Simulation summary

[ωB97M-V/SMD//B3LYP-D4] third transition state in the aqueous cleavage of the Ge-O bond of GeF3-OSiH3 (a cluster model of SiGe's oxide) by acid hydrolysis with H3O⁺, 3 further explicit waters, etchant at 1 mol/L, associative path; at this point: H transfer: Ge-O Wiberg bond order (bond to the leaving group) = 0.51, charge of the central Ge in Knizia's intrinsic atomic orbital scheme = 1.86 e, IAO atomic charge on the departing O atom = -0.86 e
[ωB97M-V/SMD//B3LYP-D4] first transition state in the aqueous cleavage of the Ge-O bond of Ge(OH)3-OSiH3 (a cluster model of SiGe's oxide) by acid hydrolysis with H3O⁺, 1 further explicit water, etchant at 1 mol/L, associative path; at this point: Ge-O forms and H transfer: Ge-O Wiberg bond order (bond to the leaving group) = 0.69, charge of the central Ge in Knizia's intrinsic atomic orbital scheme = 1.77 e, IAO atomic charge on the departing O atom = -0.99 e, Wiberg bond index of the forming Ge–O bond = 0.18